DFT results

Within r²SCAN, Ru substituting for Al at the Σ3 (112)[1-10] symmetric tilt grain boundary in L12 Al3Sc (one solute atom per 1.64 nm²) (remark: not checked against measurements; the host has moments that may be an artifact; the cut leaves faces that lie above the crystal's plain ones) is found to have a Rice-Wang change in the work of separation per solute atom (negative if embrittling) (solute at its most stable site on either fracture surface) of -0.23 eV, a change in the work of separation per area (solute at its most stable site on either fracture surface) of -0.02 J/m² and a free-surface segregation energy from a substitutional site in bulk Al3Sc (negative if bound) (solute at its most stable site on either fracture surface) of -0.44 eV.
Within PBEsol, the Σ5 (310)[001] symmetric tilt coincidence-site-lattice boundary in CsCl-type IrAl with Mg occupying the Al site (0.85 nm² per solute atom) (remark: not checked against measurements) is found to have a Rice-Wang change in the work of separation per solute atom (negative if embrittling) (solute at its most stable site on either fracture surface) of -0.03 eV.
Mn at the Sc site in the (111)-oriented Al3Sc/TiN coincidence-lattice interface with Ti-terminated TiN (Γ = 1/0.87 atoms/nm², 1:4 interface supercell, twisted by 0°, TiN lattice strained -3.4% and -3.4%) was studied in RPBE (remark: the same calculation in r2SCAN missed its lab check; an idealized interface, with no sites tried inside the TiN; the conductor would break within itself first), where its Rice-Wang change in the work of separation per solute atom (negative if embrittling) (solute on the Al3Sc fracture surface) equals 0.31 eV.
In at the Σ11 (113)[1-10] symmetric tilt grain boundary in bcc Mo (one solute atom per 0.99 nm²) was studied in PBEsol (remark: only its sign in r2SCAN was checked against measurements), where its Rice-Wang change in the work of separation per solute atom (negative if embrittling) (solute at its most stable site on either fracture surface) equals -1.14 eV.